Computed values

- Sn substituting for Co at the Σ11 (113)[1-10] symmetric tilt grain boundary in fluorite CoSi2, substituting for Co 3.6 Å from the boundary plane, one solute atom per 0.94 nm²: r2SCAN (remark: not checked against measurements) energy change on moving the solute from a substitutional site in bulk CoSi2 to the segregation site -0.13 eV